Calculated properties

We ran PBE0-D3(BJ) on the gas-phase reaction GeMe3(acac) → GeMe3 + acac (acac: acetylacetonato) and found that its shortest Ge–O bond distance to the departing ligand in the reactant is 1.851 angstrom, its longest Ge–O distance to the leaving group in the reactant is 2.736 angstrom, its total bond order to the leaving ligand (Wiberg-Mayer analysis) is 0.68, its reciprocal of the compliance constant of the bond that breaks is 233 N/m, its net charge on the dissociating ligand in the undissociated reactant from Bader analysis is -0.73 e and its De to unrelaxed fragments is 399 kJ mol⁻¹. When the gas-phase reaction GeCl3(acac) → GeCl3 + acac (acac: acetylacetonato) is calculated with PBE0-D3(BJ), the shortest Ge–O bond distance to the departing ligand in the reactant is 1.850 angstrom, the longest Ge–O distance to the leaving group in the reactant is 2.009 angstrom, the total bond order to the leaving ligand (Wiberg-Mayer analysis) is 0.97, the net charge on the dissociating ligand in the undissociated reactant from Bader analysis is -0.58 e and the De to unrelaxed fragments is 375 kJ mol⁻¹.